Calculated properties

As substituting for Si at the Σ3 (111)[1-10] symmetric tilt grain boundary in diamond-cubic Si, charge 0, one solute atom per 1.16 nm²
functional: DFT (r2SCAN)
remark: not checked against measurements; a carrier is delocalized, so it depends on the cell's size
E_seg,min (from a bulk Si substitutional site, negative if bound): -0.04 eV